Computed values

| Formula | Space group | Case | Method | Result |
|---|---|---|---|---|
| Ti4WNi3 | #123 | - | hybrid DFT (HSE06) | wavenumber of the lowest-lying optical phonon at the Brillouin zone centre (negative if imaginary) 64.51 1/cm |
| Cs2LiIrBr6 | #164 | - | rev-vdW-DF2 | wavenumber of the lowest-lying optical phonon at the Brillouin zone centre (negative if imaginary) 45.08 1/cm |
| L21 MnCo2Al | - | (001) biaxial strain, ε = +0.8% | MACE-MPA-0 (machine-learned potential) | wavenumber of the lowest-lying optical phonon at the Brillouin zone centre (negative if imaginary) 216.3 1/cm |
| NbVW | #164 | [0001]–[1-100] shear strain: +1.8% | SevenNet-0 (machine-learned potential) | wavenumber of the lowest-lying optical phonon at the Brillouin zone centre (negative if imaginary) 75.54 1/cm |
| K3YNb2O8 | P-3m1 | - | r2SCAN+D3(BJ)-ATM | wavenumber of the lowest-lying optical phonon at the Brillouin zone centre (negative if imaginary) -30.85 1/cm; average high-frequency dielectric constant 3.083; directionally averaged long-wavelength refractive index 1.756; extraordinary minus ordinary refractive index 0.038 |
| NbTiCN | #160 | - | hybrid DFT (HSE06) | wavenumber of the lowest-lying optical phonon at the Brillouin zone centre (negative if imaginary) 178.9 1/cm |
| ordered Cd0.4Zn0.6S0.4Se0.6 | #44 | uniaxially strained by -2.25% along [010], zero transverse strain | DFT (PBEsol) | wavenumber of the lowest-lying optical phonon at the Brillouin zone centre (negative if imaginary) 30.24 1/cm |
| Nb3Co | Fm-3m | - | DFT (r2SCAN) | wavenumber of the lowest-lying optical phonon at the Brillouin zone centre (negative if imaginary) 180.7 1/cm |
| ordered ZnIn0.5Al1.5O4 | #166 | - | PET-OMat-S (machine-learned potential) | wavenumber of the lowest-lying optical phonon at the Brillouin zone centre (negative if imaginary) 134.0 1/cm; average κL at 300 K 13.31 W/m-K; lattice thermal conductivity κ⊥ (normal to c) at 300 K 11.15 W/m-K; κL,c(300 K) 17.62 W/m-K; κl,avg (300 K, no isotope scattering) 13.48 W/m-K |
| CsAgSe | #194 | - | DFT (PBEsol) | wavenumber of the lowest-lying optical phonon at the Brillouin zone centre (negative if imaginary) 40.48 1/cm |
| Sr2LuWO6 | #12 | [100]–[010] shear strain: +6.75% | PET-OMAD-S (machine-learned potential) | wavenumber of the lowest-lying optical phonon at the Brillouin zone centre (negative if imaginary) 76.07 1/cm |
| CsLaLuF7 | #38 | - | DFT (PBEsol) | wavenumber of the lowest-lying optical phonon at the Brillouin zone centre (negative if imaginary) 41.34 1/cm; average high-frequency dielectric constant 2.350; directionally averaged long-wavelength refractive index 1.533 |
| V5Fe | #65 | - | hybrid DFT (HSE06) | wavenumber of the lowest-lying optical phonon at the Brillouin zone centre (negative if imaginary) 168.1 1/cm |
| SrAgO2 | #123 | +0.8% strain applied along the [001] axis | DFT (LDA) | wavenumber of the lowest-lying optical phonon at the Brillouin zone centre (negative if imaginary) 86.60 1/cm |
| Cu2CdGeSe2Te2 | #42 | - | DFT (r2SCAN) | wavenumber of the lowest-lying optical phonon at the Brillouin zone centre (negative if imaginary) 43.75 1/cm; average κL at 300 K 3.749 W/m-K; κl,avg (300 K, no isotope scattering) 3.789 W/m-K |
| MoAs2 | C2/m | - | PET-MAD-S 1.6 (machine-learned potential) | wavenumber of the lowest-lying optical phonon at the Brillouin zone centre (negative if imaginary) 139.2 1/cm |
| Zr2SnS5Se | #156 | at 1 GPa | PET-OMAD-S+D3(BJ) (machine-learned potential) | wavenumber of the lowest-lying optical phonon at the Brillouin zone centre (negative if imaginary) 36.09 1/cm |
| InSnSb | #216 | - | hybrid DFT (HSE06) | wavenumber of the lowest-lying optical phonon at the Brillouin zone centre (negative if imaginary) 56.17 1/cm |
| RuGe2 | #12 | +0.5% strain applied along the [100] axis | PET-MAD-S 1.6 (machine-learned potential) | wavenumber of the lowest-lying optical phonon at the Brillouin zone centre (negative if imaginary) 103.8 1/cm |
| SrTiPt2In | #119 | in the unit cell of SrTiPt2Al | DFT (PBEsol) | wavenumber of the lowest-lying optical phonon at the Brillouin zone centre (negative if imaginary) 81.40 1/cm |
| AlInSbBi | #25 | - | DFT (LDA) | wavenumber of the lowest-lying optical phonon at the Brillouin zone centre (negative if imaginary) 36.33 1/cm |
| ordered Ba0.5Sr0.5AgZn | #164 | - | DFT (PBEsol) | wavenumber of the lowest-lying optical phonon at the Brillouin zone centre (negative if imaginary) 62.14 1/cm; ab-plane electron-phonon resistivity at 300 K 15.61 μΩ·cm; 300 K lattice-scattering resistivity along c 42.16 μΩ·cm; electron-phonon coupling strength λ 0.353; electronic mean free path at T = 300 K 9.166 nm |
| hcp Au | - | - | DFT (PBEsol) | wavenumber of the lowest-lying optical phonon at the Brillouin zone centre (negative if imaginary) 39.45 1/cm |
| ZrSn2Se4Te2 | #156 | - | rVV10 | wavenumber of the lowest-lying optical phonon at the Brillouin zone centre (negative if imaginary) 15.20 1/cm |
| VGa | Cmcm | - | DFT (PBEsol) | wavenumber of the lowest-lying optical phonon at the Brillouin zone centre (negative if imaginary) 36.87 1/cm |
| AsF3 | #33 | at 3 GPa | HSE06+D3(BJ) | wavenumber of the lowest-lying optical phonon at the Brillouin zone centre (negative if imaginary) 28.61 1/cm |
| HfZrSnS6 | #146 | - | HSE06+D3(BJ) | wavenumber of the lowest-lying optical phonon at the Brillouin zone centre (negative if imaginary) 51.08 1/cm |
| NaO2Cl | #15 | - | r2SCAN+D3(BJ) | wavenumber of the lowest-lying optical phonon at the Brillouin zone centre (negative if imaginary) 81.77 1/cm; average high-frequency dielectric constant 2.600; directionally averaged long-wavelength refractive index 1.612 |
| LiAgB2Se4 | #82 | - | MACE-MPA-0 (machine-learned potential) | wavenumber of the lowest-lying optical phonon at the Brillouin zone centre (negative if imaginary) 62.64 1/cm |
| 1T-VSe2 | P-3m1 | +2% uniaxial strain along [0001], other dimensions held | r2SCAN+D3(BJ) | wavenumber of the lowest-lying optical phonon at the Brillouin zone centre (negative if imaginary) 122.0 1/cm |
| AlB2-type ZrB2 | - | - | hybrid DFT (HSE06) | wavenumber of the lowest-lying optical phonon at the Brillouin zone centre (negative if imaginary) 470.3 1/cm |
| InAlO3 | #160 | +1% strain applied along the [11-20] axis | DFT (r2SCAN) | wavenumber of the lowest-lying optical phonon at the Brillouin zone centre (negative if imaginary) 187.9 1/cm; average κL at 300 K 28.37 W/m-K; lattice thermal conductivity κ⊥ (normal to c) at 300 K 30.13 W/m-K; κL,c(300 K) 24.85 W/m-K; κl,avg (300 K, no isotope scattering) 28.42 W/m-K |